DFT results

orthorhombic CaSO₄(100) deposited on tetragonal YPO₄(100); r2SCAN+rVV10; interface separation energy 1.29 J/m^2; smallest cross-interface atomic separation 2.33 Å; interface dipole -0.230 eV
fcc Ag(100) deposited on cubic KCl(100); r2SCAN+rVV10 (remark: this method failed a lab check: work of separation); interface separation energy 0.362 J/m^2
F-43m CdS(110) on I4mm BaSrTi2O6(100) [perovskite (110)]; r2SCAN+rVV10; interface separation energy 1.11 J/m^2; smallest cross-interface atomic separation 2.38 Å; interface dipole 0.609 eV
hexagonal NbN(10-11) deposited on rhombohedral Ni₃C(10-14); r2SCAN+rVV10; interface separation energy 4.69 J/m^2; smallest cross-interface atomic separation 1.92 Å; contact potential difference (CPD) -0.897 eV
antifluorite Na₂Te(111) deposited on orthorhombic SnS(100); r2SCAN+rVV10; interface separation energy 0.376 J/m^2; smallest cross-interface atomic separation 2.86 Å; interface dipole -0.556 eV
trigonal MgCl₂(0001) deposited on orthorhombic GeS(100); r2SCAN+rVV10; interface separation energy 0.216 J/m^2; smallest cross-interface atomic separation 3.48 Å; interface dipole -0.111 eV
hexagonal Ru(0001) deposited on hcp Os(0001); r2SCAN+rVV10; interface separation energy 6.77 J/m^2; smallest cross-interface atomic separation 2.65 Å; contact potential difference (CPD) -0.375 eV
cubic KCl(100) deposited on defect chalcopyrite ZnIn₂Te₄(001), lattice match 2; r2SCAN+rVV10; interface separation energy 0.326 J/m^2; smallest cross-interface atomic separation 2.82 Å; interface dipole -1.92 eV
cubic GaAs(110) deposited on cubic BeS(110); r2SCAN+rVV10; interface separation energy 0.183 J/m^2; smallest cross-interface atomic separation 3.44 Å; interface dipole 0.0227 eV
tetragonal MgF₂(101) deposited on olivine-type Ca₂GeO₄(100); r2SCAN+rVV10; interface separation energy 0.575 J/m^2; smallest cross-interface atomic separation 2.07 Å; interface dipole 2.22 eV
rock-salt MgO(100) deposited on cubic CsF(100); r2SCAN+rVV10; interface separation energy 0.457 J/m^2; smallest cross-interface atomic separation 2.24 Å; interface dipole 2.56 eV
cubic ScS(100) deposited on tetragonal MnIr(110); r2SCAN+rVV10; interface separation energy 2.77 J/m^2; smallest cross-interface atomic separation 2.45 Å; contact potential difference (CPD) -2.09 eV